anhydrite (CaSO4) (space group Cmcm, #63) by DFT (r2SCAN) → electronic permittivity by r2SCAN 2.61 [experiment: electronic permittivity 2.5 (anhydrite, polycrystal, optical frequencies)]
Be4Al5B11O28 (space group P1) by DFT (r2SCAN) → electronic permittivity by r2SCAN 2.73
KI (space group Fm-3m, #225) by DFT (r2SCAN) → electronic permittivity by r2SCAN 2.78 [experiment: electronic permittivity 2.69 (rock-salt, square of optical refractive index)]
Li4ZnBeO4 (space group I-42m) by DFT (r2SCAN) → electronic permittivity by r2SCAN 3.10
Rb3TlCl4 (space group Im-3m, #229) by DFT (r2SCAN) → electronic permittivity by r2SCAN 3.17
cubic As4O6 by DFT (r2SCAN) → electronic permittivity by r2SCAN 2.94
RbTlMg2F6 (space group Fm-3m, #225) by DFT (r2SCAN) → electronic permittivity by r2SCAN 2.59
Sr2AlNbO6 (space group R-3m, #166) by DFT (r2SCAN) → electronic permittivity by r2SCAN 4.35
Y2GeI2 (space group R-3m, #166) by DFT (r2SCAN) → electronic permittivity by r2SCAN 10.78
Tl2Sn3O7 (space group P-1, #2) by DFT (r2SCAN) → electronic permittivity by r2SCAN 4.08
CaAgP3O9 (space group P-1, #2) by DFT (r2SCAN) → electronic permittivity by r2SCAN 2.77
SrBeSi2N4 (space group P-62c, #190) by DFT (r2SCAN) → electronic permittivity by r2SCAN 4.08
CsBi2F7 (space group Pmmn, #59) by DFT (r2SCAN) → electronic permittivity by r2SCAN 2.68
Li4BrCl3 (space group P-43m, #215) by DFT (r2SCAN) → electronic permittivity by r2SCAN 2.47
BN (space group P3_112, #151) by DFT (r2SCAN) → electronic permittivity by r2SCAN 3.81 [experiment: BN (phase not stated): electronic permittivity 4.5 (optical dielectric constant)]
CuBe2O2F (space group P6_3/mmc, #194) by DFT (r2SCAN) → electronic permittivity by r2SCAN 4.64